Calculated properties

Q: What does GGA-PBE give for neutral interstitial H (Hᵢ) in ordered Sn₀.₅Si₄.₅C (Cm) (36-atom cell, from the pure elements) (remark: doubtful: it includes the strain energy of another functional's geometry)?
A: The formation energy E_f is 0.2 eV.

Q: What does GGA-PBEsol give for the neutral F vacancy (VF) (site 1 of 3) in cesium tetrafluoridobromate(III) (Immm) (24-atom cell, from the pure elements)?
A: The formation energy E_f is 2.6 eV.

Q: What does r2SCAN meta-GGA give for a neutral Sb vacancy (4-fold site) in LaAgSb2 (P4/nmm) (32-atom cell, from the pure elements)?
A: The formation energy E_f is 2.1 eV.

Q: What does PW91 give for the neutral Hf vacancy (VHf) (site 2 of 2) in Hf₂GeSiO₈ (I4̄) (24-atom cell, from the pure elements) (remark: doubtful: it includes the strain energy of another functional's geometry)?
A: The formation energy E_f is 16.8 eV.

Q: What does GGA-PBEsol give for a neutral O vacancy (next to 2 Ti) in PbTiO3 (P4mm) (30-atom cell, from the pure elements) (remark: doubtful: it includes the strain energy of another functional's geometry)?
A: The formation energy E_f is 4.9 eV.

Q: What does MACE-MPA-0 (machine-learned potential) give for a neutral H interstitial in PtZn2 (Fm-3m) (24-atom cell, from the pure elements)?
A: The formation energy E_f is 0.3 eV.

Q: What does PET-MAD-S 1.6 (machine-learned potential) give for neutral interstitial H (Hᵢ) in ordered CdS₀.₅Se₀.₅ (R3̄m) (28-atom cell, from the pure elements)?
A: The formation energy E_f is 0.7 eV.

Q: What does PET-OMat-S (machine-learned potential) give for a neutral N vacancy (next to 2 Nb and 4 Ta) in TaNb2N3 (Amm2) (30-atom cell, from the pure elements)?
A: The formation energy E_f is 3.9 eV.

Q: What does MACE-MPA-0 (machine-learned potential) give for a neutral O interstitial (Oᵢ) in B-tantalum(V) oxide (C2/c) (28-atom cell, Ta-rich)?
A: The formation energy E_f is 5.9 eV.

Task: estimate the GGA-PBEsol result for a neutral Si vacancy in Hf3Si3N8 (R3) (28-atom cell, from the pure elements).
Answer: formation energy E_f 7.8 eV

Q: What does GGA-PBEsol give for neutral interstitial H (Hᵢ) in 2H delafossite AlAuO₂ (32-atom cell, from the pure elements)?
A: The formation energy E_f is 1.1 eV.

Task: estimate the optB88-vdW result for a neutral W vacancy (next to 6 S) in W2S3Se (R3m) (24-atom cell, from the pure elements) (remark: doubtful: it includes the strain energy of another functional's geometry).
Answer: formation energy E_f 5.9 eV